First-principles data

Formula & Space group & Case & Functional & Remark & Result \\
\hline
LaHfNbO$_{6}$ & P$\bar{3}$1c, No. 163 & at 600 K & DFT-r2SCAN & - & phonon frequency at which cumulative κ$_{lat}$ reaches 50% of the total 51 cm^-1; phonon frequency at which cumulative κ$_{lat}$ reaches 90% of the total 198 cm^-1 \\
La$_{2}$Ir$_{2}$Cu & Immm, No. 71 & - & PBEsol with spin–orbit coupling & - & Δ$_{SC}$ 0.24 meV; spread in the pairing gap Δ 58 %; London penetration depth λ$_{L}$ 66 nm; coherence length 230 nm; electronic specific heat coefficient γ including electron-phonon enhancement 12 mJ/(K² mol of formula units); total DOS at the Fermi level (both spins) 0.62 per eV per atom \\
Na$_{3}$Ca$_{2}$TaO$_{6}$ & Fddd, No. 70 & at 600 K & DFT-r2SCAN & - & 3rd-order/2nd-order force ratio in percent for thermal displacements with classical statistics 24; 100 × τ$_{4ph}$⁻¹/τ$_{total}$⁻¹ for heat-carrying modes 14; wave-like tunneling share of κ$_{L}$ in percent 24 \\
Ag$_{9}$BS$_{6}$ & P1, No. 1 & p-type carriers & r²SCAN with spin–orbit coupling & The undoped crystal's own electrons and holes change the coefficient by 10 μV/K or more up to 10¹⁸ per cm³ at 600 K and up to 10¹⁹ at 900 K, and the second set's often at heavier doping and lower temperature too. Those values, of which some even have their sign reversed, hang on the gap, and on giving electrons and holes the same relaxation time. r2SCAN usually makes a gap too narrow. HSE06 gives these bands a gap of 1.17 eV & thermopower S with 1e+18 carriers/cm³ at room temperature 614 uV/K; thermopower S with 1e+19 carriers/cm³ at room temperature 418 uV/K; thermopower S with 1e+20 carriers/cm³ at room temperature 232 uV/K; thermopower S with 1e+21 carriers/cm³ at room temperature 94 uV/K \\
chalcopyrite ZnGeP$_{2}$ & - & - & DFT-r2SCAN & - & thermal-expansion term (dE_g/dT)_TE at room temperature 0.02 meV/K; ΔE$_{g}$ from zero-point lattice expansion 7 meV; ΔE$_{g}$(300 K) from thermal expansion (incl. zero-point) 10 meV \\
BaTiN2 & P4/nmm & - & DFT-r2SCAN & - & volume 16 Å³/atom \\
rhombohedral Cr$_{2}$S$_{3}$ & R$\bar{3}$, No. 148 & - & DFT-r2SCAN & - & axial strain ε$_{a}$ (%) at a volume strain of 1% 0.30; % change in c per 1% change in cell volume 0.40 \\
BaAsF & Cmcm & - & r²SCAN with spin–orbit coupling & The undoped crystal's own electrons and holes change the coefficient by 10 μV/K or more up to 10²⁰ per cm³ at 300 K, up to 10²¹ at 600 K and up to 10²¹ at 900 K, and the second set's often at heavier doping and lower temperature too. Those values, of which some even have their sign reversed, hang on the overlap, and on giving electrons and holes the same relaxation time. r2SCAN can close a real gap. HSE06 gives these bands no gap & intrinsic c-axis conductivity normalised by the relaxation time τ at room temperature 560 ×10¹⁸ per Ω m s; intrinsic c-axis conductivity normalised by the relaxation time τ at 600 K 580 ×10¹⁸ per Ω m s; intrinsic c-axis conductivity normalised by the relaxation time τ at 900 K 570 ×10¹⁸ per Ω m s \\
LiSiBO$_{4}$ & I$\bar{4}$, No. 82 & - & DFT-r2SCAN & - & single-axis rms displacement u$_{rms}$ (Li, 0 K) 0.086 Å; single-axis rms displacement u$_{rms}$ (Si, 0 K) 0.039 Å; single-axis rms displacement u$_{rms}$ (B, 0 K) 0.050 Å; single-axis rms displacement u$_{rms}$ (O, 0 K) 0.052 Å \\
Lu$_{2}$Cu$_{2}$O$_{5}$ & Pna2$_{1}$, No. 33 & - & r²SCAN and HSE06 & - & square of the largest thickness-shear coupling factor k 0.0 %; maximum e$_{31}$,f of a clamped film 0.11 C/m²; maximum harvesting FOM (e$_{31}$,f)²/(ε_0ε_r) 0.1 GPa \\
Sr$_{3}$Te$_{2}$S & I4/mmm, No. 139 & - & r²SCAN+rVV10 & - & single-axis rms displacement u$_{rms}$ (Sr, 0 K) 0.046 Å; single-axis rms displacement u$_{rms}$ (Te, 0 K) 0.040 Å; single-axis rms displacement u$_{rms}$ (S, 0 K) 0.061 Å \\
ScGaO$_{3}$ & C2/c, No. 15 & - & DFT-r2SCAN & - & low-frequency dielectric constant 13 \\
Bi$_{2}$MgF$_{12}$ & P$\bar{1}$, No. 2 & - & r²SCAN+rVV10 & - & root mean square displacement (RMSD) of Bi along the crystallographic a axis at 298 K 0.099 Å; b-axis RMS displacement of Bi at 298 K 0.095 Å; 298 K rms displacement ⟨u_c²⟩^(1/2) of bismuth atoms 0.103 Å; root mean square displacement (RMSD) of Mg along the crystallographic a axis at 298 K 0.105 Å; b-axis RMS displacement of Mg at 298 K 0.099 Å; 298 K rms displacement ⟨u_c²⟩^(1/2) of magnesium atoms 0.112 Å \\
YCuSb$_{2}$ & P4/nmm, No. 129 & - & PBEsol with spin–orbit coupling & - & plasma frequency 4.9 eV; RMS Fermi speed 0.88 ×10⁶ m/s; ħω_ln 11 meV; coupling-weighted RMS phonon energy 14 meV; λ⟨ω²⟩ 64 meV²; energy below which phonons contribute 50% of the EPC constant λ 14 meV \\
Pb$_{2}$OF$_{2}$ & P4$_{2}$/nmc, No. 137 & - & DFT-r2SCAN & - & electronic part of the relative permittivity (ε$_{el}$) 3.93; ionic permittivity 16.8; optical index n 1.98; Δn 0.046; reflectivity below the band gap 0.109; α$_{e}$ 11.4 Å³ per formula unit \\
BiRhSe & P2$_{1}$3, No. 198 & p-type carriers & HSE06 with spin–orbit coupling & - & thermopower S with 1e+18 carriers/cm³ at 900 K 142 uV/K; thermopower S with 1e+19 carriers/cm³ at 900 K 266 uV/K; thermopower S with 1e+20 carriers/cm³ at 900 K 275 uV/K; thermopower S with 1e+21 carriers/cm³ at 900 K 112 uV/K \\
CaAlSiN$_{3}$ & P2$_{1}$, No. 4 & - & DFT-r2SCAN & - & average LO phonon energy 83 meV \\
perovskite BaZrS$_{3}$ & - & free carriers (electrons) & HSE06 with spin–orbit coupling & - & thermopower S with 1e+18 carriers/cm³ at 600 K -624 uV/K; thermopower S with 1e+19 carriers/cm³ at 600 K -428 uV/K; thermopower S with 1e+20 carriers/cm³ at 600 K -241 uV/K; thermopower S with 1e+21 carriers/cm³ at 600 K -78 uV/K \\
La$_{4}$Zr$_{3}$O$_{12}$ & P$\bar{1}$, No. 2 & - & DFT-r2SCAN & - & formation energy -3.7 eV atom⁻¹ \\
CrF$_{3}$ & P4/mbm, No. 127 & - & r²SCAN+U & without LO-TO splitting & highest-frequency Γ mode without LO–TO splitting 658 cm^-1 \\
Ca3Ir4Ge4 & I-43m & - & DFT-r2SCAN & - & TCR at room temperature 0.36 % per K; volume resistivity at 77 K 32 uOhm cm; electrical resistivity ρ at room temperature of a 8 nm wire oriented along the most favourable of the three axes 220 uOhm cm; current-weighted electron mean free path at room temperature 2.9 nm; Drude momentum relaxation time at room temperature 6.2 fs; κ$_{e}$ (Wiedemann–Franz, 300 K) 4.1 W/(m K) \\
TmH3 & P-3c1 & electrons & r²SCAN with spin–orbit coupling & The undoped crystal's own electrons and holes change the coefficient by 10 μV/K or more up to 10¹⁹ per cm³ at 300 K, up to 10²⁰ at 600 K and up to 10²⁰ at 900 K, and the second set's often at heavier doping and lower temperature too. Those values, of which some even have their sign reversed, hang on the gap, and on giving electrons and holes the same relaxation time. r2SCAN can close a real gap. In the DFT code and without spin-orbit coupling, HSE06 gives these bands a gap of 0.12 eV & thermopower S with 1e+18 carriers/cm³ at 600 K 6 uV/K; thermopower S with 1e+19 carriers/cm³ at 600 K -5 uV/K; thermopower S with 1e+20 carriers/cm³ at 600 K -72 uV/K \\
Ni$_{2}$TaGa & Fm$\bar{3}$m, No. 225 & - & DFT-r2SCAN & - & single-axis rms displacement u$_{rms}$ (Ni, 0 K) 0.049 Å; single-axis rms displacement u$_{rms}$ (Ta, 0 K) 0.030 Å; single-axis rms displacement u$_{rms}$ (Ga, 0 K) 0.040 Å \\
sanguite (KCuCl$_{3}$) & - & - & r²SCAN+rVV10 & - & first moment of the normalized potassium partial phonon density of states 107 cm^-1; first moment of the normalized copper partial phonon density of states 156 cm^-1; first moment of the normalized chlorine partial phonon density of states 165 cm^-1 \\